Computed values

| Formula | Symmetry | System | lab value | Theory | Remark | Result |
|---|---|---|---|---|---|---|
| ordered AlAs0.5Sb0.5 | Cm | - | - | DFT (r2SCAN) | - | theoretical widest band gap in the vicinity of the Fermi level 1.070 eV; theoretical energy gap between occupied and unoccupied states 1.070 eV |
| Al5PAs2Sb2 | Cm | Sn replacing Sb (Sn_Sb) (site 1 of 2), 1 out of 6 | - | DFT (PBEsol) | - | theoretical widest band gap in the vicinity of the Fermi level 0.346 eV; theoretical energy gap between occupied and unoccupied states 0.000 eV |
| wurtzite zinc monoselenide | - | - | band gap 2.83 eV (wurtzite, 300 K) | HSE06@PBE | - | theoretical widest band gap in the vicinity of the Fermi level 2.400 eV; theoretical energy gap between occupied and unoccupied states 2.400 eV |
| ordered In0.5Al0.5As | P1 | - | - | HSE06@PBE | - | theoretical widest band gap in the vicinity of the Fermi level 1.317 eV; theoretical energy gap between occupied and unoccupied states 1.317 eV |
| GeCrTe3 | - | Ga replacing Cr (Ga_Cr) in a sheet, 1 out of 6 | - | hybrid DFT (HSE06) | - | theoretical widest band gap in the vicinity of the Fermi level 0.982 eV; theoretical energy gap between occupied and unoccupied states 0.982 eV; net spin magnetic moment per cell 15 μ_B; largest on-site spin moment 3.288 μ_B |
| NaLiAg2Cl4 (sodium lithium silver chloride) | Pmm2 | - | - | DFT (PBEsol) | - | theoretical widest band gap in the vicinity of the Fermi level 1.901 eV; theoretical energy gap between occupied and unoccupied states 1.901 eV |
| K2Pt4Se3S3 | Cm | neutral Pt-site vacancy (V_Pt) (site 3 of 3), supercell size: 24 atoms | - | B3LYP | doubtful | theoretical widest band gap in the vicinity of the Fermi level 0.784 eV |
| LaAgO2 (lanthanum silver oxide) | R-3m | neutral O-site vacancy (V_O), supercell size: 28 atoms | - | DFT (PBE) | - | theoretical widest band gap in the vicinity of the Fermi level 1.587 eV; theoretical energy gap between occupied and unoccupied states 1.587 eV |